DFT results

| Compound | Space group | Theory | Total magnetic moment per atom [μB per atom] |
|---|---|---|---|
| MgZr3P4 | No. 221 | r²SCAN | 0.0 |
| scheelite-type CaSeO4 | - | HSE06+D3 | 0.0 |